Q: What does r2SCAN+rVV10 give for Cs$_2$BeTe$_2$ (space group Ibam)?
A: The EFG V$_{zz}$ (Cs) is -4.64 ×10²¹ V/m², the Cs-site field-gradient asymmetry parameter is 0.66, the Cs quadrupolar coupling constant C$_Q$ (absolute value) is 0.385 MHz, the highest Cs NQR frequency is 0.079 MHz, the EFG V$_{zz}$ (Be) is 0.05 ×10²¹ V/m² and the Be-site field-gradient asymmetry parameter is 0.93.

Task: estimate the r²SCAN result for Mg$_2$Ni$_2$Zn (space group Immm).
Answer: d$_{NN}$(Ni–Ni) 2.34 Å, NN Ni–Zn separation 2.38 Å and NN Mg–Ni separation 2.65 Å